Simulation summary

compound & space group & method & remark & result \\
\hline
Ti$_{2}$W & #164 & DFT (r2SCAN) & - & max. atomic moment 0.44 μB; volume magnetization μ$_{0M}$ 0.00 T; absolute DOS spin polarization at E$_{F}$ 0.0 %; energy advantage of parallel spin alignment over the best alternative arrangement -10 meV per magnetic atom \\
ScTiGe & #139 & DFT (r2SCAN) & - & max. atomic moment 0.91 μB; volume magnetization μ$_{0M}$ 0.34 T; absolute DOS spin polarization at E$_{F}$ 42 %; energy advantage of parallel spin alignment over the best alternative arrangement 34 meV per magnetic atom \\
LiMnN & #129 & DFT (r2SCAN) & - & max. atomic moment 3.37 μB; volume magnetization μ$_{0M}$ 0.00 T; energy advantage of parallel spin alignment over the best alternative arrangement -733 meV per magnetic atom \\
Ac$_{5}$Ge$_{3}$ & #193 & DFT (r2SCAN) & the magnetic order is undecided & max. atomic moment 0.07 μB; volume magnetization μ$_{0M}$ 0.03 T; absolute DOS spin polarization at E$_{F}$ 38 %; energy advantage of parallel spin alignment over the best alternative arrangement 2 meV per magnetic atom \\